Simulation summary

crystal; symmetry; system; theory; result; observed
CsSnClIBr; P4/mmm; +2.4% [100] uniaxial strain, lateral dimensions fixed; PBEsol; calculated bandgap 0.21 eV; -
delta-WN; -; -; rSCAN; formation energy -0.19 eV atom⁻¹; formation enthalpy -24.5 kJ/mol (δ, WC-type, 298 K)
cubic InP; F-43m; under biaxial strain of +2% in the (001) plane; Vashishta (force field); "energy relative to the unstrained structure 5.754 meV/atom; ⟨σ∥⟩ (tension positive) 1.789 GPa"; -
Fe₉NiPd₂; P4/mmm; -; MACE-MPA-0 (machine-learned potential); lowest q = 0 optical phonon frequency ν_opt (minus sign if imaginary) 108.2 cm-1; -